DFT results

Calculations on Al on Zr's site next to N on O's site in monoclinic ZrO2 in P21/c (charge +1, spin 1/2, on the O site with 3 Zr at a mean 2.09 Å, about C1 symmetry, nucleus: Zr with 7 O at 2.01 to 2.36 Å, 3.28 Å from the atom with the most spin) with PBEsol on HSE06 geometries (remark: this charge is never the stable one; the isotropic part is numerically unsure by about 3 MHz; the isotropic part lacks core polarization) yield an isotropic ⁹¹Zr hyperfine coupling a of -9.57 MHz.